Nb2CoSi2 (C2/m) by DFT-PBEsol -> lowest Γ-point phonon frequency excluding acoustic modes (imaginary reported as negative) 133.3 cm-1
InAlTe3 (R3m), sheet, 1 layer by vdW-DF3-opt1 -> cleavage energy Ecl 0.37 J m⁻²
Nb2IrAl3, (10-10) film, about 9 Å thick (on the ordered crystal's own axes) by DFT-PBEsol -> unit-cell edge length a 5.161 Å, b-axis lattice constant 7.942 Å, average nearest-neighbor distance ⟨dNN⟩ 2.594 Å, separation of the outermost nuclei along the surface normal 7.635 Å
Ru2FeAl (P4/mmm), neutral Fe-on-Al antisite defect (Fe_Al), 32-atom supercell, elemental reference states by PET-OMat-S (machine-learned potential) -> E_form 1.80 eV
NbReS2Te2 (Imm2), neutral S vacancy (next to 2 Nb and 1 Re), 36-atom cell by DFT-r2SCAN -> density of states within about 0.4 eV of the Fermi energy 0.488 states/eV per atom
SrLaIr2Ge4 (010) (Amm2), thickness t = 8.8 Å by optB88-vdW (remark: doubtful: it includes the strain energy of another functional's geometry) -> surface formation energy 1.28 J m⁻²
Fr2AsOF5 (I4mm) by PET-MAD-S 1.6 (machine-learned potential) -> G_VRH 7.18 GPa, polycrystalline Young's modulus (Hill) 19.50 GPa, single-crystal elastic constant C11 45.88 GPa, single-crystal elastic constant C12 9.97 GPa, single-crystal elastic constant C13 15.53 GPa, single-crystal elastic constant C33 32.38 GPa
LaTiAlGe2 (I-4m2), V substituting for Ti, 1 in 5 by DFT-r2SCAN -> density of states within about 0.4 eV of the Fermi energy 0.650 states/eV per atom, spin polarization ratio near the Fermi energy 1.83 %, M_tot per cell 1.809 Bohr magnetons, largest local spin magnetic moment μ_spin 2.293 Bohr magnetons
Ru3FeGa2 (P4/mmm), Ga-site Cd (Cd_Ga), 1 out of 8 by r²SCAN+rVV10 -> substitution energy E_sub 1.98 eV
WMo (P4/nmm) by optB86b-vdW -> density of states within about 0.2 eV of the Fermi energy 0.560 states/eV per atom
Nb2CP MAX phase (11-20), thickness t = 8.2 Å by DFT-PBEsol -> surface formation energy 2.80 J m⁻²
InAl4P3Sb2 (R3m), In-site Ga (Ga_In), 1 out of 4 by DFT-r2SCAN -> substitution energy E_sub -0.09 eV
Hf3Ti2In3 (P63/mcm), neutral Hf-on-Ti antisite defect (Hf_Ti), periodic cell with 32 atoms by MS-PBEl -> density of states within about 0.4 eV of the Fermi energy 0.988 states/eV per atom
Li2InAlSe4 (I-42m), neutral vacancy on the Li sublattice (V_Li), 40-atom supercell, elemental reference states by DFT-PBEsol -> E_form 3.12 eV
Cs2Te3 (100) (Immm), thickness t = 8.8 Å by HSEsol -> theoretical band gap 1.23 eV
Ru2CoNi2Al3 (11-20) (R3m), thickness t = 4.1 Å by DFT-r2SCAN -> density of states within about 0.2 eV of the Fermi energy 0.557 states/eV per atom, spin polarization ratio near the Fermi energy -21.39 %, largest local spin magnetic moment μ_spin 2.138 Bohr magnetons
CoI3 (C2/m), two-dimensional structure, 3L by DFT (LDA) (remark: doubtful) -> CBM effective mass 2.61 m0
CoCu8 (001) (I4/mmm), thickness t = 7.1 Å by r²SCAN+rVV10 -> density of states within about 0.2 eV of the Fermi energy 0.391 states/eV per atom, spin polarization ratio near the Fermi energy -8.52 %, largest local spin magnetic moment μ_spin 1.958 Bohr magnetons
Ni2Ge3O8 (110) (C2/m), thickness t = 9.8 Å by DFT-PBEsol -> largest local spin magnetic moment μ_spin 1.558 Bohr magnetons
Cd2OSe (110) (I-42d), thickness t = 3.9 Å by DFT-PBEsol -> theoretical band gap 1.83 eV
LaTiO3 (R-3c), neutral He in an interstitial position (He_i), periodic cell with 30 atoms by DFT-r2SCAN (remark: doubtful) -> density of states within about 0.4 eV of the Fermi energy 0.460 states/eV per atom
B3PAsSb (010) (Cm), thickness t = 8.5 Å by HISS+SOC -> electron affinity (EA) 4.37 eV
FeF2, (001) film, about 10 Å thick, with Br for the outermost F by DFT-PBEsol -> largest local spin magnetic moment μ_spin 3.573 Bohr magnetons
Pd2NiAu (10-10) (R-3m), thickness t = 4.0 Å by DFT-r2SCAN -> average nearest-neighbor distance ⟨dNN⟩ 2.555 Å, slab thickness d between the centres of the outermost atoms 3.158 Å, minimum distance between any two atoms 2.411 Å